With r²SCAN, we obtain for a Sc<sub>Ga</sub> center in cubic gallium(III) arsenide (charge 0, atom: As with 3 Ga at 2.44 Å and 1 Sc at 2.60 Å, 2.6 Å from the defect) a Bader charge of As (ground state) of -0.93 e and a change in the Bader charge of As (from the perfect crystal) of -0.26 e.